Simulation summary

tetragonal TiSrO3 in I4/mcm, no. 140, Cr_Ti, charge 0, spin 1, about C1 symmetry, nucleus: O with 1 Cr at 1.80 Å, 1 Ti at 2.14 Å and 4 Sr at 2.71 to 2.80 Å, 1.8 Å from the atom with the most spin by HSE06 hybrid DFT (remark: some of the distortion may be the host's own) -> ¹⁷O HFC principal value A_ii (lowest in magnitude) 6.58 MHz, oxygen-17 hyperfine interaction tensor eigenvalue with the middle absolute value -11.3 MHz, principal component of A(¹⁷O) with the largest absolute value 13.4 MHz, core-polarization contribution to the ¹⁷O isotropic hyperfine coupling constant -1.63 MHz
Ca-Ti codoped zincblende Al0.67Sc0.33N with 8.33% and 8.33% of the cations replaced, respectively, stress-free, Al24Sc16Ti4Ca4N48 SQS supercell, one configuration by DFT-LDA (remark: not checked against measurements) -> unit-cell parameter a 4.577 angstrom